Simulation summary

## Nb4C2SeSTe2 (Cm), +1% biaxial strain in the (100) plane
DFT-LDA results
calculated band gap: 0.00 eV